Simulation summary

Bi7AsSe4 in P3m1 (+4.5% shear strain between [1-100] and [0001]) was studied in PBE+D3(BJ), where its N(E) within ~0.4 eV of E<sub>F</sub> equals 0.387 states/eV per atom and its shear stress τ equals 0.740 GPa.
B<sub>4</sub>VW in #187 was studied in PBE, where its N(E) within ~0.4 eV of E<sub>F</sub> equals 0.304 states/eV per atom.
Within PBE, PbSi3C2Ge2 in Pm is found to have a N(E) within ~0.4 eV of E<sub>F</sub> of 0.204 states/eV per atom.
Within PBE, Pt2NCl in P42 is found to have a N(E) within ~0.4 eV of E<sub>F</sub> of 0.614 states/eV per atom.
Al<sub>16</sub>Hf<sub>3</sub>Sr<sub>3</sub> in #12 was studied in AM05, where its N(E) within ~0.4 eV of E<sub>F</sub> equals 0.410 states/eV per atom.
Within LDA, B<sub>2</sub>N<sub>3</sub>Sb in #63 is found to have a N(E) within ~0.4 eV of E<sub>F</sub> of 0.311 states/eV per atom.
ordered NiSi<sub>0.25</sub>Ge<sub>0.75</sub> in #31 (+1% axial strain in the [001] direction) was studied in LDA, where its N(E) within ~0.4 eV of E<sub>F</sub> equals 0.294 states/eV per atom, its elastic strain energy equals 0.590 meV/atom and its tension-positive uniaxial stress equals 1.541 GPa.
AsBP<sub>2</sub>Sb<sub>2</sub> in #8 was studied in PBE+D3(BJ), where its N(E) within ~0.4 eV of E<sub>F</sub> equals 0.238 states/eV per atom.
GeInGa3Te7 in P3m1 was studied in rev-vdW-DF2, where its N(E) within ~0.4 eV of E<sub>F</sub> equals 0.415 states/eV per atom.
TaNbMoP3 in Amm2 (-1% uniaxial strain along [100]) was studied in PBEsol, where its N(E) within ~0.4 eV of E<sub>F</sub> equals 0.346 states/eV per atom, its elastic strain energy equals 1.389 meV/atom and its tension-positive uniaxial stress equals -3.075 GPa.
WN in P63mc was studied in r2SCAN, where its N(E) within ~0.4 eV of E<sub>F</sub> equals 0.355 states/eV per atom.
Hf<sub>2</sub>N<sub>3</sub>Ti in #12 was studied in optB88-vdW, where its N(E) within ~0.4 eV of E<sub>F</sub> equals 0.366 states/eV per atom.
Within LDA, AuNiPd<sub>2</sub>Si<sub>4</sub> in #6 is found to have a N(E) within ~0.4 eV of E<sub>F</sub> of 0.345 states/eV per atom.
Fe<sub>2</sub>Ni<sub>3</sub>Zn in #123 was studied in PBEsol (remark: doubtful), where its N(E) within ~0.4 eV of E<sub>F</sub> equals 0.702 states/eV per atom and its spin polarization ratio near the Fermi energy equals -29.81 %.
Within PBEsol, OsSe2 in Pa-3 is found to have a N(E) within ~0.4 eV of E<sub>F</sub> of 0.082 states/eV per atom.
CoSiW in #38 was studied in PBE, where its N(E) within ~0.4 eV of E<sub>F</sub> equals 0.597 states/eV per atom.